Calculated properties

Task: estimate the r2SCAN+rVV10//rev-vdW-DF2 result for the reaction 2 MoO2Cl2(g) + SiH(CH3)3(g) → Mo(s) + MoOCl2(g) + SiCl2(g) + 3 CO(g) + 5 H2(g) (remark: this method missed its lab check, putting depositions too far uphill).
Answer: electronic contribution to the reaction energy 10.17 eV, thermodynamic driving force as ΔG of reaction at 200 °C, each gas at 1 bar 4.62 eV, thermodynamic driving force as ΔG of reaction at 300 °C, each gas at 1 bar 3.68 eV and thermodynamic driving force as ΔG of reaction at 400 °C, each gas at 1 bar 2.73 eV

Q: What does r2SCAN+rVV10 give for the ligand transfer F* + SiHCl(CH3)2 → Cl* + SiHF(CH3)2, which hands Cl to a top Zr atom (originally bonded to 6 F) on β-ZrF4(100) surface (1.54 nm² surface cell)?
A: The Cl-Zr separation at the saddle point (bond formed in the reaction) is 2.50 Å, the Si-F separation at the saddle point (bond formed in the reaction) is 2.04 Å, the silicon-chlorine distance in the transition-state geometry, for the bond that breaks is 2.53 Å, the fluorine-zirconium distance in the transition-state geometry, for the bond that breaks is 2.06 Å and the minimum possible magnitude of the TS imaginary frequency is 207 cm^-1.

Q: What does optB88-vdW on rev-vdW-DF2 geometries give for an ordered monolayer of the carboxylic acid C9H18O2 (R-COOH → RCOO* + H*, R = octyl, H* on a surface anion) on unmodified HfO2(-111) in the monoclinic phase (molecular coverage 4.58 nm⁻², 2 per periodic cell) (remark: not checked against measurements)?
A: The reaction energy per molecule relative to the uncoated surface and gas-phase molecules (negative = favorable) is -3.01 eV.

Q: What does r2SCAN on r2SCAN+rVV10 geometries give for a C atom (in C7H7O; bonded to H and 2 C; one of 5 alike) of reacted benzaldehyde (turned into C7H7O (with H from the slab, on Si)) on H/Si0.5Ge0.5(100)-(2×1) with two H per dimer, one on each atom (θ = 0.82 nm⁻²) (remark: one random arrangement of the alloy; other products may be lower)?
A: The initial-state Bader charge of C (no core hole) is -0.04 e, the Bader charge on C in the core-hole state, including the charge of the hole is -1.24 e, the number of electrons gained by the adsorbate on core-hole formation from Bader analysis, which overestimates the charge transfer is 0.09 and the spread of initial-state C 1s binding-energy shifts over like sites (maximum minus minimum) is 0.14 eV.

Task: estimate the r2SCAN result for an In atom (with a share of the trapped electrons; neighbours O at 2.14, 2.25, 2.26, 2.29 and 2.46 Å; nearest metal Zn at 2.69 Å; 1.94 Å from the defect) at an O vacancy (charge 0; the missing O was bonded to 1 In and 3 Zn; nearest metals Zn at 1.6 Å, Zn at 1.8 Å, In at 1.9 Å, Zn at 2.5 Å and Ga at 3.3 Å) in amorphous InGaZnO4 (a-InGaZnO4) (remark: not checked against measurements; a learned potential made the glass; with the core hole its sign may differ).
Answer: In 1s XPS binding energy shift (initial-state approximation) referenced to the mean of all In sites in the defect-free film 0.17 eV and initial-state chemical shift of the In 1s XPS binding energy from the same atom's defect-free value 0.28 eV

Task: estimate the optB88-vdW//r2SCAN+rVV10 result for (benzene)(1,3-cyclohexadiene)ruthenium adsorbed on a full inhibitor layer of (dimethylamino)trimethylsilane (bound by SiMe3(NMe2) → SiC5H14N* + ½ H2; 1.9 per nm²) on clean Ru(0001) (1.57 nm² supercell) (remark: not checked against measurements).
Answer: molecular ΔE_ads (negative for binding) -0.78 eV

Q: What does PBE0-D3(BJ)//ωB97X-D3(BJ) give for the gas-phase dissociative electron attachment e⁻ + TeO(OH) → Te(OH)⁻ + O (remark: not checked against measurements)?
A: The 0 K thermochemical limit for the reaction is 2.02 eV.

Task: estimate the HSE06 on r2SCAN geometries result for an In atom (bonded to 4 O; to 5 O without the defect; 2.85 Å from the defect) at interstitial H (charge -1; as H on metal; nearest metals In at 1.8 Å, Zn at 2.0 Å, In at 2.8 Å, Ga at 2.9 Å and Zn at 3.2 Å) in non-crystalline In–Ga–Zn oxide with [In]:[Ga]:[Zn] = 1:3:2 (remark: such values missed their lab check, which had only other elements; a learned potential made the glass; usually not the lowest form at this charge).
Answer: C_Q(¹¹⁵In) 289 MHz

Task: estimate the HSE06-D3(BJ)//r2SCAN+rVV10 result for the reaction O-H* + HfCl4 → O-HfCl3* + HCl (first ligand exchange) on 4H-SiC(0001), with one OH on each top Si atom (0.98 nm² surface cell) (remark: r2SCAN+rVV10 missed its lab check on barriers; on the hexagonally stacked one of this polytype's two terraces).
Answer: ΔE‡ (from the adsorbed state) 0.33 eV, transition state energy with respect to the isolated reactants -0.94 eV, reverse reaction barrier relative to the adsorbed product state 0.64 eV and overall energy barrier including desorption (largest rise from any state to a later one) 0.39 eV

Task: estimate the r2SCAN result for a Ga atom (bonded to 4 O; 3.18 Å from the defect) at an O vacancy holding one H (charge +1; as H on metal; the missing O was bonded to 1 Ga and 2 Zn; nearest metals Ga at 1.9 Å, Zn at 2.0 Å, Zn at 2.3 Å, In at 3.0 Å and Ga at 3.4 Å) in non-crystalline In–Ga–Zn oxide with [In]:[Ga]:[Zn] = 5:1:3 (remark: not checked against measurements; a learned potential made the glass; without the cell's charged background, about 0.2 eV higher per unit of positive charge; with the core hole its sign may differ).
Answer: Ga 1s XPS binding energy shift (initial-state approximation) referenced to the mean of all Ga sites in the defect-free film 0.62 eV and initial-state chemical shift of the Ga 1s XPS binding energy from the same atom's defect-free value 0.02 eV

Q: What does HSE06 on r2SCAN geometries give for an O vacancy holding one H (charge 0; as H on metal; the missing O was bonded to 3 Ga; nearest metals Ga at 1.8 Å, Ga at 2.0 Å, Ga at 2.7 Å, Ga at 3.1 Å and Ga at 3.4 Å) in amorphous InGaO_x (In/Ga = 1/5) (remark: not checked against measurements; a learned potential made the glass; this form is never the stable one in HSE06)?
A: The RMS field spread σB of the whole In, Ga and H EPR hyperfine pattern about its center of gravity is 116.4 mT, the residual In, Ga and H hyperfine-induced ESR width without the dominant nucleus (SD of the full spectrum about its centre) is 21.3 mT and the spin-density participation ratio normalised to a cell of about 180 atoms is 0.024.

Task: estimate the r2SCAN+rVV10 result for Ga-substituted, oxygen-deficient TiO2 (α-PbO2 type, 2 Ti replaced and 1 O removed per 8 f.u.) (most stable arrangement identified, P1 cell fully relaxed at 0 GPa) (remark: not checked against measurements; the α-PbO2-type cell's phonons weren't tested).
Answer: shortest unit-cell edge 4.516 Å, median cell edge length 4.940 Å, longest lattice parameter 5.477 Å, formula unit volume Vfu 30.53 Å³ and maximum displacement from an ideal lattice site 0.37 Å

Task: estimate the PBEsol result for the band of the O-H stretch of OH bonded to Si (3 modes per cell) at the reacting site before the step O-H* + SiMe3Cl → O-SiMe2Cl* + CH4 on α-cristobalite SiO2(101) with 4.9 single silanols per nm² (1.6 nm² cell) (remark: such values missed their lab check in r2SCAN+rVV10).
Answer: intensity-weighted band center in the harmonic approximation 3588 cm^-1

Q: What does binary-encounter-Bethe (BEB) theory on Hartree-Fock orbitals with an ωB97M-V threshold give for gaseous SnF(NH2) (name: amidofluorotin) (remark: not checked against measurements)?
A: The 70 eV total electron ionisation (EI) cross-section is 7.09 Å², the 100 eV total electron ionisation (EI) cross-section is 6.96 Å², the 200 eV total electron ionisation (EI) cross-section is 5.63 Å², the 500 eV total electron ionisation (EI) cross-section is 3.37 Å² and the 1000 eV total electron ionisation (EI) cross-section is 2.06 Å².

Q: What does ωB97M-V//r2SCAN+rVV10 give for TiCl4 on the fluorinated (111) surface of bixbyite In2O3 carrying 10.1 F atoms per nm² (0.56 intact molecules per nm²) (remark: not checked against measurements; distant slab atoms move, so it may depend on the cell's size; one of several forms of this termination; at best metastable, as a reacted form is lower in r2SCAN+rVV10; a bond of the surface opens)?
A: The adsorption energy (negative if bound) is -1.97 eV.

Task: estimate the r2SCAN result for cation–anion codoped Pca2₁ Hf0.5Zr0.5O2 (La on 6.25% of cation sites, F on 3.12% of anion sites) (zero pressure, single Hf15Zr15La2O62F2 SQS realization, uniform (no nucleation or domain walls) switching through the tetragonal phase) (remark: the same calculation in r2SCAN+rVV10 missed its lab check; real films switch at far lower fields).
Answer: intrinsic Ec from the steepest slope of the path (forward) 11.5 MV/cm and homogeneous-switching coercive field from the path's steepest slope, backward 10.5 MV/cm